Computed values

orthorhombic SrPdZn2Ge (space group #44) by r2SCAN meta-GGA => bare Drude plasma energy 4.90 eV, smallest principal value of unscreened ħω_p 4.43 eV, lowest volume plasmon energy Ep 12.81 eV, negative of the ratio of the real to the imaginary part of the permittivity at 633 nm 0.15, percentage of solar radiation absorbed by an opaque slab 41 %, visible light transmittance of a 10 nm film 26 %
rhombohedral Gd3YO6 (space group #148) by r2SCAN meta-GGA => number of electrons in occupied 5d states per Gd atom 1.2, occupied Gd 5d band centre relative to the VBM -1.89 eV, number of electrons in occupied 4f states per Gd atom 7.1, occupied Gd 4f band centre relative to the VBM -1.89 eV, number of electrons in occupied 4d states per Y atom 1.2, occupied Y 4d band centre relative to the VBM -1.97 eV